Q: What does PBE+D3(BJ) give for W$_2$Mo$_2$Se$_3$Te$_5$ [Pm] (biaxially strained by -0.75% in the (001) plane)?
A: The DOS near E$_F$ (about ±0.4 eV) is 0.301 states/eV per atom, the energy relative to the unstrained structure is 1.507 meV per atom and the average in-plane stress (tensile positive) is -1.391 GPa.

Task: estimate the DFT (PBE) result for Ti5Nb2N7 [C2/m] (+0.75% biaxial strain in the (010) plane).
Answer: DOS near E$_F$ (about ±0.4 eV) 0.449 states/eV per atom, energy relative to the unstrained structure 1.936 meV per atom and average in-plane stress (tensile positive) 4.120 GPa

Task: estimate the DFT-LDA result for SnGeTe$_4$ [Cmc2$_1$] (under biaxial strain of +1.5% in the (010) plane, other dimensions fixed).
Answer: DOS near E$_F$ (about ±0.4 eV) 0.426 states/eV per atom

Task: estimate the DFT (PBE) result for Hf$_2$TaSiO$_8$ [P-4m2] (pressure: 1.5 GPa).
Answer: DOS near E$_F$ (about ±0.4 eV) 0.212 states/eV per atom